Simulation summary

m-ZrO2, Re_Zr, total spin moment of 1 μB in the -2 charge state and 0 μB in the -3 charge state | DD-r²SCAN (remark: one charge is never the lowest (negative U); the spin is unsure) | configuration coordinate displacement ΔQ for the -2/-3 transition: 7.60 amu^½ Å | largest shift in atomic position between the relaxed -2 and -3 charge states: 0.90 Å
bare W(110) surface, HfCl4 adsorbed on a full inhibitor layer of benzenethiol (bound by PhSH → C6H5* + S* + ½ H2; 2.0 per nm²), less one molecule per cell,, supercell area 1.48 nm², p_gas = 10 Pa | transition-state theory on r²SCAN+rVV10 (remark: not checked against measurements; with estimated vibrations) | base-10 logarithm of the equilibrium fractional coverage of the intact adsorbate at 250 °C, without reactions: 0.0
polar orthorhombic (Pca21) ZrO2 with Si on 6.25% of the cation sites, clamped to the polar phase's (111) plane at -1% biaxial strain, in its own lowest orientation, one quasi-random Zr30Si2O64 cell | r²SCAN+rVV10 (remark: not checked against measurements) | smallest pseudocubic lattice constant: 5.035 Å | bpc (apc ≤ bpc ≤ cpc): 5.043 Å | longest pseudocubic lattice constant: 5.278 Å
Hf-doped wurtzite Al0.67Sc0.33N with Hf on 6.25% of cation sites and charge-compensating vacancies on 2.08% of cation sites, σ = 0, single SQS configuration, Al28Sc16Hf3N48 | DFT (PBEsol) (remark: the same calculation in r2SCAN+rVV10 missed its lab check) | ε∞ perpendicular to c: 5.61 | high-frequency dielectric constant parallel to the c axis: 6.00
C-type La2O3, Bi_La, Wyckoff 8a site, 6-fold coordinated by O, mean neighbour distance 2.45 Å | DD-RSH-CAM (remark: spin-orbit coupling matters here, and is left out; r2SCAN misplaces the host's 4f levels; the host's gap may be too wide) | (2+/0) CTL above the VBM: 2.62 eV | (2+/0) CTL below the CBM: 3.58 eV | (0/2−) CTL above the VBM: 4.71 eV | (0/2−) CTL below the CBM: 1.49 eV
amorphous In-Ga-Zn oxide (In:Ga:Zn = 4:2:3), metal atom (of those within 4 Å) whose 1s level changes most at interstitial H (charge +1) | r²SCAN ΔSCF (remark: not checked against measurements; a learned potential made the glass; some sites aren't minima in HSE06; some sites include a lasting rearrangement of the glass) | 1σ of the In 3d CLS (N = 9 sites with In as that atom): 0.31 eV
wurtzite AlN (P63mc), As_Al, charge -1, spin 1/2, about Cs symmetry, nucleus: Al with 4 N at 1.87 to 1.88 Å, 3.2 Å from the atom with the most spin, mean of 2 alike | r²SCAN on HSE06 geometries (remark: this charge is never the stable one) | ²⁷Al nuclear quadrupole coupling constant (NQCC): 2.75 MHz | net unpaired spin inside the atomic Voronoi polyhedron: 0.003 electrons
OH-terminated a-WO3 (4.1 OH/nm²) as a model for tungsten native oxide, reaction O-H* + MoF6 → O-MoF5* + HF, A = 1.46 nm² per cell | rev-vdW-DF2//r²SCAN+rVV10 (remark: r2SCAN+rVV10 missed its lab check on barriers; one patch of a glass that a learned potential made) | Ea from the adsorbed state: 0.94 eV | apparent barrier (transition state vs. separated reactants): 0.55 eV
amorphous Al2O3 with 7.2 OH per nm², reaction O-H* + MoOCl4 → O-MoOCl3* + HCl at a full inhibitor layer of acetic acid (bound by AcOH + OH* → C2H3O2* + H2O; 5.4 per nm²), 1.11 nm² cell, gas at 10 Pa | transition-state theory on optB88-vdW//r²SCAN+rVV10 (remark: not checked against measurements; one patch of a glass that a learned potential made; the reference layer relaxed to a lower form; the slab has a lower form; with estimated vibrations) | Arrhenius activation energy for reaction from the adsorbed state (400 °C): 2.88 eV | log10 of the forward rate constant from the adsorbed state (s⁻¹) at 400 °C: -8.4 | common logarithm of the rate coefficient for the reverse process (per second) at 400 °C: 2.1 | EA (Arrhenius) for volatile product desorption at 400 °C: 0.26 eV | decadic logarithm of the rate constant for release of the gaseous product from the surface in s⁻¹ at 400 °C: 12.3 | log10 of the reaction probability per impingement at T = 400 °C: -18.8
gaseous SiF2(NH2)2, name: diaminodifluorosilane | binary-encounter-Bethe (BEB) theory on Hartree-Fock orbitals with an ωB97M-V threshold (remark: not checked against measurements) | peak total electron-impact ionisation cross-section: 8.97 Å² | electron energy at the peak of the ionisation cross section: 94 eV
gaseous GeFI3⁺, doublet, cation of: fluorotriiodogermane | ωB97X-D3(BJ) | ZPE correction: 0.130 eV | smallest harmonic wavenumber: 57 cm-1 | maximum harmonic vibrational wavenumber: 768 cm-1
an isolated pair of neutral Ag and W atoms, lowest electronic state found, head-on collision, by centre-of-mass energy | scalar-relativistic r²SCAN (remark: not checked against measurements) | r_min(E = 300 eV): 0.962 Å | r_min(E = 1000 eV): 0.730 Å | r_min(E = 3000 eV): 0.537 Å
am-InGaZnO4, O atom (neighbours Zn at 1.86 Å (which has 3 O), In at 2.04 Å (5 O), In at 2.10 Å (5 O); 3.3 Å from the defect) at an O vacancy (charge +2; the missing O was bonded to 2 In and 1 Ga; nearest metals In at 2.3 Å, Ga at 2.9 Å, In at 3.0 Å, Ga at 3.7 Å and Ga at 3.8 Å), 1 eV broadening applied, energy calibrant: measured ZnO peak | r²SCAN with a full core hole (remark: such values missed their lab check; a learned potential made the glass) | X-ray absorption onset E_onset at the O K edge (0.25 Mb criterion): 531.22 eV | absorption-weighted mean photon energy ⟨E⟩ at the O K edge from 528 to 548 eV: 538.25 eV | location of the 1st of 4 maxima in the O K-edge absorption cross-section: 532.4 eV | O K-edge NEXAFS peak energy (2nd peak out of 4): 535.5 eV | oxygen K-edge NEXAFS peak position (3rd peak out of 4): 539.1 eV | oxygen K-edge absorption peak energy (4th of 4 peaks): 544.2 eV
rearranged model of OH-containing a-Ta2O5 with HF adsorbed at an areal density of 4.7 nm⁻², reaction HF(g) → HF(surface, split or whole), surface area of 1.27 nm² per cell | r²SCAN+rVV10 (remark: not checked against measurements; a rebuilt layer, which a real surface needn't reach; one patch of a glass that a learned potential made) | integral reaction energy at this coverage, averaged from zero coverage: -1.28 eV | mean differential reaction energy over the coverage step from 3.1 per nm² to this coverage: -0.96 eV
zinc-blende SiC, C_Si–O_C pair, lowest-energy configuration for each charge state | DD-r²SCAN (remark: not checked against measurements) | lowest principal elastic dipole moment at charge +1 and EF = Ev (positive sign: defect expands the lattice): -21.5 eV | intermediate principal double-force moment of the defect (elastic dipole, positive = expansive), charge +1, Fermi level at the top of the valence band: -21.5 eV | largest principal value of the elastic dipole tensor in charge state +1 with the Fermi level at the VBM (positive for lattice expansion): 7.0 eV
Mo(C6H6)2 adsorbed on bare Cu2O(111), coverage 0.81 per nm², intact | rev-vdW-DF2//r²SCAN+rVV10 (remark: not checked against measurements; at best metastable, as a reacted form is lower in r2SCAN+rVV10) | binding energy to the surface (negative if bound): -1.06 eV